Computed values

When the band of the antisymmetric C-H stretch of CH3 bonded to N (one mode per cell) at the reacting site after the step Si-H* + Hf(NEtMe)4 → Si-NEtMe* + HfH(NEtMe)3 on Si(100)-(2×1), with one H on each dimer atom (1.2 nm² cell) is calculated with r2SCAN+rVV10 (remark: not checked against measurements; the product may have lower forms), the IR band intensity per simulation cell (electric field along the surface normal) is 3.9 km/mol.

We ran r2SCAN molecular dynamics on one impact of a neutral 50 eV Ar atom on pristine Mo(110) (0° off-normal, 0 K slab, initial line of flight 0.87 Å from Mo in the top layer and 0.84 Å from Mo at z = 2.1 Å, depth z positive into the slab from the outermost host atom) (remark: one trajectory, not a mean) and found that its lattice kinetic energy of the slab at time 0.8 fs is 0.00 eV, its lattice kinetic energy of the slab at time 5 fs is 0.00 eV, its lattice kinetic energy of the slab at time 9.2 fs is 0.00 eV, its lattice kinetic energy of the slab at time 13.4 fs is 0.00 eV, its lattice kinetic energy of the slab at time 17.7 fs is 0.12 eV and its lattice kinetic energy of the slab at time 23 fs is 6.50 eV.

We ran RPBE//r2SCAN+rVV10 on the etch step (*N)2(*NH)Ti(NH2) + HF(g) → (*N)2(*NH)TiF + NH3(g) (HF replacing NH2; Ti in place of the reacting Si atom) on β-Si₃N₄(0001) with 6.0 × 10¹⁴ NH₂/cm² and 6.0 × 10¹⁴ NH/cm² (1.50 nm² supercell) (remark: r2SCAN+rVV10 missed its lab check on barriers; a higher saddle may lie on the way; the saddle covers only a later part of the step; the saddle covers only part of the step) and found that its reverse barrier from the adsorbed products is 0.33 eV.

When Re_5 on clean GaAs(110) (most stable horizontal arrangement) is calculated with r2SCAN+rVV10 (remark: the flat form isn't level), the shortest Re-Re distance in the cluster is 2.31 Å, the shortest bond length to surface As is 2.41 Å, the Q_Bader of the cluster is 0.30 e, the m_s of the cluster (Hirshfeld, net) is 0.9 μ_B and the cluster adhesion energy referenced to the unrelaxed gas-phase cluster in its supported shape (positive means bound) is 10.31 eV.

We ran rev-vdW-DF2 on the band of the C-O stretch of CO bonded to Mo (the higher in wavenumber of 2 such; one mode per cell) at the reacting site after the step Mo(CO)6 → Mo(CO)5* + CO* on pristine Cu(111) (0.9 nm² supercell) (remark: not checked against measurements; the product may have lower forms) and found that its IR band intensity per simulation cell (electric field along the surface normal) is 630 km/mol.

When an O atom (neighbours Ga at 1.81 Å (which has 3 O), Ga at 1.91 Å (4 O), In at 2.22 Å (5 O); 3.14 Å from the defect) at an O vacancy (charge +2; the missing O was bonded to 1 In and 1 Ga; nearest metals In at 2.4 Å, Ga at 2.5 Å, In at 3.0 Å, Ga at 3.3 Å and Zn at 3.3 Å) in amorphous InGaZnO4 of low density (4.75 g/cm³) (1 eV broadening, energy scale calibrated to ZnO's measured peak) is calculated with r2SCAN with half a core hole (remark: such values missed their lab check; a learned potential made the glass; includes a lasting rearrangement of the glass), the X-ray absorption onset E_onset at the O K edge (0.25 Mb criterion) is 532.10 eV, the center of gravity of the O K-edge absorption from 528 to 548 eV is 538.81 eV, the photon energy of the 1st of 4 absorption maxima at the oxygen K edge is 534.7 eV, the energy of the 2nd of 4 peaks in the O K-edge XANES is 539.0 eV, the oxygen K-edge NEXAFS peak position (3rd peak out of 4) is 541.4 eV and the O K-edge XAS peak position (4th of 4 peaks) is 547.2 eV.

When a free-standing (100) film of 8 cation layers cut from tetragonal (P42/nmc) Hf0.5Zr0.5O2 (indexed on a 3.6 × 3.6 × 5.2 Å cell, Hf and Zr in alternate planes, with 3 HCl taken up on each face per 37 Å² cell) is calculated with one-shot HSE06 on r2SCAN+rVV10 orbitals and geometries (remark: not checked against measurements; some molecules are loosely bound and turn easily; sensitive to the arrangement of H; the k-mesh can miss a band edge), the bulk-referenced electron affinity (average of the two surfaces) is 3.18 eV.

We ran harmonic transition-state theory on rev-vdW-DF2 on the reaction Al(CH3CH(CH2)CH3)2(Cp)* → Al(CH3CH(CH2)CH3)2* + (Cp)* on Al/Cu-terminated θ-CuAl2(101) (remark: this method missed its lab check on barriers; only an estimate, as no saddle converged) and found that its log10(k_1/s⁻¹), forward step, T = 200 °C is 8.6, its log10(k_1/s⁻¹), forward step, T = 300 °C is 9.3, its log10(k_1/s⁻¹), forward step, T = 400 °C is 9.8, its log10 k_b (s⁻¹ per site, unit coverages) at 300 °C is 6.5 and its base-10 logarithm of the reactive sticking coefficient at 300 °C is 0.0.

When the reaction O-H* + (O)2GaMe* → (O)3Ga* + CH4 (later ligand exchange; following O-H* + GaMe3 → O-GaMe2* + CH4 and then O-H* + O-GaMe2* → (O)2GaMe* + CH4; the grafted Ga is bonded to three O of the surface) on hydroxylated monoclinic HfO₂(001) surface bearing 7.6 bridging OH per nm² (1.06 nm² surface cell) is calculated with rev-vdW-DF2//r2SCAN+rVV10 (remark: not checked against measurements; may be largely strain), the energy of reaction including desorption of the gaseous product is 1.56 eV, the reaction energy to the bound products, pre-desorption is 1.41 eV and the energy change on desorption of the product molecule (adsorbed → gas) is 0.14 eV.

We ran LAK ΔSCF on r2SCAN geometries on an In atom (with a share of the trapped electrons; neighbours O at 2.10, 2.13 and 2.14 Å; nearest metal In at 2.74 Å; 3.69 Å from the defect) at interstitial H (charge -1; as a hydroxyl; nearest metals Zn at 2.5 Å, In at 2.5 Å, In at 2.7 Å, In at 2.8 Å and In at 3.0 Å) in amorphous In-Ga-Zn-O (In:Ga:Zn = 4:1:1) (remark: not checked against measurements; a learned potential made the glass; metals trap two of the electrons, and in HSE06 such forms are almost never as stable as charge +1; includes a lasting rearrangement of the glass; without the cell's charged background, about 0.2 eV higher per unit of positive charge) and found that its ΔBE(In 3d) relative to the In mean in the defect-free film is -0.07 eV.

When Zr at the Ru(0001)/bcc Ta(110) coincidence interface (most favourable solute site, one atom per 0.76 nm² of interface, 6:5 surface-cell matching, twisted by 19.5°, Ta lattice strained 0.2% and -1.8%) is calculated with r2SCAN meta-GGA (remark: an idealized interface, with no sites tried inside the Ta), the nearest Ru neighbour distance from the Zr solute is 2.66 Å, the net Bader charge of the Zr solute is 1.58 e and the Zr solute Voronoi volume is 14.6 Å^3.

When an ordered monolayer of the carboxylic acid C7HF5O2 (R-COOH → RCOO* + ½ H2, R = pentafluorophenyl) on bare RuAl(110) (2.66 molecules per nm², 1 per cell) is calculated with r2SCAN+rVV10 on rev-vdW-DF2 geometries (remark: this kind of calculation missed its lab check; r2SCAN+rVV10's magnetism here may be an artefact; such changes were mostly too negative), the ΔΦ is 0.22 eV.

We ran LC-ωPBE-D3(BJ)/SMD//B3LYP-D4 with no outer waters on the aqueous conversion of [Zr(C6H10NO4)(OH)(H2O)2] (capped octahedral, singlet, ligand bound by 2 alcohol O, 1 amine N and 1 carboxyl O) to [Zr(C6H10NO4)(OH)(H2O)] (octahedral, singlet, ligand bound by 2 alcohol O, 1 amine N and 1 carboxyl O) (balanced by liquid water; ligand, in any protonation state: bicinate) (remark: not checked against measurements) and found that its Gibbs energy change under standard-state conditions at 25 °C is -2.8 kJ/mol.

We ran r2SCAN-D4//ωB97X-D3(BJ) on the gas-phase dissociative electron attachment e⁻ + WOF4(NHMe2) → WF4(NHMe2)⁻ (as loosely held pieces) + O (remark: not checked against measurements) and found that its thermochemical threshold at 0 K is 6.47 eV.

When Ga migration by the vacancy mechanism in Mo2C (Pbcn) (on Mo's site, paired with a vacancy of Mo, axes a < c < b) is calculated with optB86b-vdW on r2SCAN geometries (remark: not checked against measurements), the solute–vacancy binding energy (positive = attractive) is 0.49 eV.

We ran GGA-PBEsol on the band of the Si-O stretch of OH bonded to Hf and Si (one mode per cell) at the reacting site after the step O-H* + Hf(OMe)4 → O-Hf(OMe)3* + MeOH on α-cristobalite SiO2(101) with 4.9 single silanols per nm² (1.6 nm² cell) (remark: such values missed their lab check in r2SCAN+rVV10; the product may have lower forms) and found that its harmonic wavenumber is 836 1/cm.